[HSE06 on r²SCAN geometries] amorphous phase of In-Ga-Zn-O with 10:1:1 cation stoichiometry, In atom (bonded to 5 O; 2.93 Å from the defect) at interstitial H (charge -1; as a hydroxyl; nearest metals Ga at 2.5 Å, In at 2.7 Å, In at 2.9 Å, In at 2.9 Å and In at 2.9 Å) (remark: such values missed their lab check, which had only other elements; a learned potential made the glass; metals trap two of the electrons, and in HSE06 such forms are almost never as stable as charge +1): quadrupole coupling C_Q of ¹¹⁵In = 338 MHz
[r²SCAN molecular dynamics] F-modified Mo(100) (7.6 F nm⁻² added to the bare surface), recoil ejection of MoF from the surface, 8.575 eV outward recoil normal to the surface applied to all of MoF including shared ligands, one trajectory, 9 Mo-Mo, 1 Mo-F, 1 F-Mo bonds to the surface, Mo 1.52 Å below the highest atom, A = 0.79 nm², T = 0 K: magnetic moment within the MoF's atomic spheres (at 165.95 fs) = 3.93 μB, magnetic moment within the MoF's atomic spheres (at 201.91 fs) = 3.91 μB, magnetic moment within the MoF's atomic spheres (at 244.41 fs) = 3.98 μB
[HSE06 on r²SCAN geometries] amorphous ternary oxide containing indium and zinc in a mole ratio of 1 to 3, O atom (neighbours Zn at 1.91 Å (which has 4 O), Zn at 1.93 Å (4 O), In at 2.08 Å (4 O); 2.58 Å from the defect) at an O vacancy holding two H (charge 0; as two H on metals; the missing O was bonded to 3 In and 1 Zn; nearest metals In at 1.7 Å, Zn at 2.3 Å, In at 2.4 Å, In at 2.7 Å and In at 3.6 Å) (remark: such values missed their lab check; a learned potential made the glass; the sign means little, as η is near 1): quadrupole coupling C_Q of ¹⁷O = 5.31 MHz, field-gradient asymmetry η = 0.93
[ωB97X-D3(BJ)] gaseous SbH2(OSiMe3)⁻, doublet, anion of: dihydrido(trimethylsiloxo)antimony: zero-point energy = 3.431 eV